DFT results

We ran DFT-r2SCAN on Pd5Te (C2/m, monoclinic) and found that its average Bader volume of Pd is 16.0 Å^3 and its average Bader volume of Te is 17.5 Å^3.
We ran DFT-r2SCAN on Ni6Yb3Si2 (Im-3m, cubic) and found that its average Bader volume of Yb is 15.9 Å^3, its average Bader volume of Ni is 13.6 Å^3 and its average Bader volume of Si is 16.2 Å^3.
When MgZnGa5 (P4/mmm) is calculated with DFT-r2SCAN, the average Bader volume of Mg is 6.2 Å^3, the average Bader volume of Zn is 15.8 Å^3 and the average Bader volume of Ga is 20.8 Å^3.
We ran DFT-r2SCAN on Zn4Au9Ag2 (P-3m1, trigonal) and found that its average Bader volume of Ag is 17.5 Å^3, its average Bader volume of Au is 19.9 Å^3 and its average Bader volume of Zn is 12.2 Å^3.
When Cu5Pd12Sr2 (R-3m, rhombohedral) is calculated with DFT-r2SCAN, the average Bader volume of Sr is 17.6 Å^3, the average Bader volume of Pd is 17.8 Å^3 and the average Bader volume of Cu is 12.1 Å^3.
When Y6Rh5In (Immm) is calculated with DFT-r2SCAN, the average Bader volume of Y is 15.1 Å^3, the average Bader volume of Rh is 26.9 Å^3 and the average Bader volume of In is 27.0 Å^3.
We ran r2SCAN+rVV10 on BiBaAs2 (C2/m, monoclinic) and found that its average Bader volume of Ba is 28.1 Å^3, its average Bader volume of Bi is 31.8 Å^3 and its average Bader volume of As is 31.1 Å^3.
When Y2O2Se (P-3m1, trigonal) is calculated with DFT-r2SCAN, the average Bader volume of Y is 13.3 Å^3, the average Bader volume of O is 14.8 Å^3 and the average Bader volume of Se is 30.3 Å^3.
We ran DFT-r2SCAN on AlCuFeTi (F-43m, cubic) and found that its average Bader volume of Ti is 9.9 Å^3, its average Bader volume of Fe is 17.6 Å^3, its average Bader volume of Cu is 16.6 Å^3 and its average Bader volume of Al is 8.5 Å^3.
We ran DFT-r2SCAN on HfZrZn2In (Amm2) and found that its average Bader volume of Hf is 17.1 Å^3, its average Bader volume of Zr is 16.8 Å^3, its average Bader volume of Zn is 17.3 Å^3 and its average Bader volume of In is 24.6 Å^3.
We ran r2SCAN+rVV10 on C8H14N4OS (P-1, triclinic) and found that its average Bader volume of C is 8.2 Å^3, its average Bader volume of H is 6.0 Å^3, its average Bader volume of O is 16.6 Å^3, its average Bader volume of N is 13.4 Å^3 and its average Bader volume of S is 23.8 Å^3.
When InAuK2I6 (R3, rhombohedral) is calculated with r2SCAN+rVV10, the average Bader volume of K is 23.7 Å^3, the average Bader volume of Au is 31.2 Å^3, the average Bader volume of In is 18.2 Å^3 and the average Bader volume of I is 48.9 Å^3.
We ran DFT-r2SCAN on ThNCl (P4/nmm) and found that its average Bader volume of Th is 19.6 Å^3, its average Bader volume of N is 13.3 Å^3 and its average Bader volume of Cl is 25.8 Å^3.
We ran r2SCAN+rVV10 on NpLi2Rb2Se4 (C2/m, monoclinic) and found that its average Bader volume of Rb is 28.6 Å^3, its average Bader volume of Li is 3.6 Å^3, its average Bader volume of Np is 20.5 Å^3 and its average Bader volume of Se is 39.8 Å^3.
When YLaO2Se (P21/m, monoclinic) is calculated with DFT-r2SCAN, the average Bader volume of La is 20.2 Å^3, the average Bader volume of Y is 14.2 Å^3, the average Bader volume of O is 14.3 Å^3 and the average Bader volume of Se is 38.8 Å^3.
When C20H26CdN4O12S2 (P-1, triclinic) is calculated with r2SCAN+rVV10, the average Bader volume of N is 13.7 Å^3, the average Bader volume of H is 4.0 Å^3, the average Bader volume of Cd is 14.9 Å^3, the average Bader volume of C is 10.0 Å^3, the average Bader volume of O is 17.2 Å^3 and the average Bader volume of S is 3.6 Å^3.